As measured, LaZn (Pm-3m) has a = 3.76 Å (B2). According to DFT (r2SCAN), CsCl-type LaZn (Pm-3m) has a unit-cell edge length a of 3.753 Å.